Simulation summary

* diamond cubic elemental silicon, substitutional Pt next to H at an interstitial site (Pt$_\text{Si}$–H$_\text{i}$), charge -1, C1 but nearly Cs symmetry, local vibrational mode: the highest of 3, mainly a stretch of Pt-H: RPBE at r2SCAN's lattice (remark: the ground state's spin is unsure) ω$_{harm}$ (64-site cell, 1 k-point) 1874 1/cm